DFT results

* ThOS (P4/nmm): r2SCAN electron effective mass in the ab plane 0.42 m_0, electron effective mass along [001] 1.0 m_0
* barium monoferrite (BaFe2S4): r2SCAN electron effective mass in the ab plane 3.0 m_0, electron effective mass along [001] 3.0 m_0
* SrGa2Se2S2 (Cccm): r2SCAN+rVV10 electron effective mass along [001] 0.37 m_0, effective electron mass in the a direction 0.38 m_0, electron m* (∥ b) 0.66 m_0
* HfMoO4 (I4_1/amd): r2SCAN+U electron effective mass in the ab plane 0.80 m_0, electron effective mass along [001] 7.0 m_0
* Cr2P5O15 (P2/c): r2SCAN+U me* at 27° from [101] 6.0 m_0, electron m* (∥ b) 7.6 m_0
* KNaMgO2 (C2/c): r2SCAN electron effective mass along a direction 14° from [100] 0.38 m_0, electron m* (∥ b) 0.41 m_0, effective mass of electrons at an angle of 14° to the normal of the ab plane 0.43 m_0
* NaCr3Se3 (P6_3/m): r2SCAN electron effective mass in the ab plane 3.6 m_0, electron effective mass along [001] 0.39 m_0
* Rb2CrVS4 (C2/c): r2SCAN+rVV10 electron m* (∥ b) 8.7 m_0, electron effective mass at 7° from the c axis 9.9 m_0, electron effective mass m* along a direction tilted 7° from the reciprocal axis a* 18 m_0
* BiGaTeO6 (P-31c): r2SCAN electron effective mass in the ab plane 0.44 m_0, electron effective mass along [001] 0.66 m_0
* RbBBr3 (Pnnm): r2SCAN+rVV10 electron effective mass along [001] 0.40 m_0, electron m* (∥ b) 0.60 m_0, effective electron mass in the a direction 0.81 m_0
* indium tellurate (In2TeO6) (P321): r2SCAN electron effective mass in the ab plane 0.24 m_0, electron effective mass along [001] 0.26 m_0
* Ca3Cd3CoO8 (R-3m): r2SCAN+U electron effective mass in the ab plane 1.5 m_0, electron effective mass along [001] 1.8 m_0
* RbVO(P2O7) (P2_1/c): r2SCAN effective electron mass in the a direction 3.6 m_0
* Ba3Y2MoO9 (Immm): r2SCAN effective electron mass in the a direction 0.73 m_0, electron effective mass along [001] 4.0 m_0, electron m* (∥ b) 18 m_0
* potassium neodymium tungstate (KNdW2O8) (C2/m): r2SCAN electron effective mass m* along a direction tilted 2° from the reciprocal axis a* 2.4 m_0, electron m* (∥ b) 3.5 m_0, electron effective mass at 2° from the c axis 4.5 m_0
* Ba3Sn2Sb4 (C2/c): r2SCAN+rVV10 electron m* (∥ b) 0.34 m_0, electron effective mass at 14° from the c axis 0.44 m_0, electron effective mass m* along a direction tilted 14° from the reciprocal axis a* 1.3 m_0
* PaZrI4 (Cm): r2SCAN+rVV10 electron m* (∥ b) 3.3 m_0, electron effective mass along [001] 22 m_0
* K3AuS2 (R-3c): r2SCAN+rVV10 electron effective mass in the ab plane 1.3 m_0, electron effective mass along [001] 0.27 m_0
* Cu2HgGeTeS3 (Cm): r2SCAN me* at 13° from [101] 0.084 m_0, electron m* (∥ b) 0.098 m_0, effective mass of electrons in the [10−1] direction 0.10 m_0
* Cr2VS4 (C2/m): r2SCAN electron m* (∥ b) 1.2 m_0, me* at 28° from [101] 1.5 m_0, me* at 15° from [10−1] 4.2 m_0
* K2AuTaS4 (Fddd): r2SCAN+rVV10 effective electron mass in the a direction 0.95 m_0, electron m* (∥ b) 1.4 m_0, electron effective mass along [001] 1.4 m_0
* MgAl2O4 (R3m): r2SCAN electron effective mass in the ab plane 0.42 m_0, electron effective mass along [001] 2.9 m_0
* Tl3NiMn2F9 (P-3m1): r2SCAN+U electron effective mass in the ab plane 0.65 m_0, electron effective mass along [001] 0.84 m_0
* Sr6(BP4O16)(PO4) (I-4c2): r2SCAN electron effective mass in the ab plane 0.56 m_0, electron effective mass along [001] 0.61 m_0